{"compound": "ordered Zr0.5Ti0.5Ge", "space_group": "R-3m", "method": "PBE", "theoretical VBM–CBM gap [eV]": 0.00}
{"compound": "SnSe2", "system": "sheet, lattice parameters set to SnS2 values", "method": "LDA", "theoretical VBM–CBM gap [eV]": 0.49}
{"compound": "Ca2ScVO6", "space_group": "I4/m", "method": "LDA", "theoretical VBM–CBM gap [eV]": 1.61}
{"compound": "W2MoSi6", "space_group": "C222", "method": "PBEsol", "frequency of the lowest Γ-point optical mode (negative values denote imaginary frequencies) [cm-1]": 156.0}